First-principles data

We ran LAK on r2SCAN geometries on 4H-SiC:Bi (P63mc, [Bi] = 1.0×10²¹ cm⁻³, 2.08% of Si sites) (periodic array of neutral dopants, site beside 4 C (quasi-cubic), at the undoped r2SCAN lattice, site symmetry 3m, no spin-orbit coupling) (remark: not checked against measurements; another form is close in energy, and other methods may prefer it) and found that its mean energy of the minority-spin Bi s level in the conduction band (above the valence band edge) is 3.14 eV, its bottom of the minority-spin Bi s level in the conduction band (above the valence band edge) is 2.89 eV, its top of the minority-spin Bi s level in the conduction band (above the valence band edge) is 3.34 eV, its filling of the minority-spin Bi s level in the conduction band is 5.0 % and its share on Bi of the minority-spin Bi s level in the conduction band is 29 %.